DFT results

Crystal  System  Method  Result
gaseous TiF2(NH2)⁺  singlet, cation of: amidodifluorotitanium  ωB97X-D3(BJ)  Ti-F distance (center to ligand) 1.713 Å; Ti-N distance 1.798 Å; F-Ti-F angle 125 degrees; F-Ti-N angle 114 degrees
gas-phase adduct of TiF4 with H2O2 preceding protonolysis to Ti(OOH)F3 and HF  multiplicity: singlet  ωB97X-D3(BJ)  Ti-F distance (bond that the reaction breaks) 1.78 Å; Ti-F Mayer bond order (bond that the reaction breaks) 0.85; H-O distance (bond that the reaction breaks) 0.98 Å; H-O Mayer bond order (bond that the reaction breaks) 0.95; Ti-O distance (bond that the reaction forms) 2.33 Å; Ti-O Mayer bond order (bond that the reaction forms) 0.29